DFT results

Calculations on a C atom (bonded to 3 H and N; one of 3 alike) of intact adsorbed NMe3 on bare Si(100), with buckled dimers (p(2×2)) (coverage 0.85 per nm²) with r²SCAN on r²SCAN+rVV10 geometries yield a C Bader charge (ground state) of 0.21 e, a q_Bader(C) with the core hole (hole charge included) of -0.82 e, a screening electrons gained by the adsorbate with the core hole (Bader count, which overstates charge transfer) of 0.22 and a highest minus lowest initial-state C 1s core-level shift (CLS) among like atoms of 0.15 eV.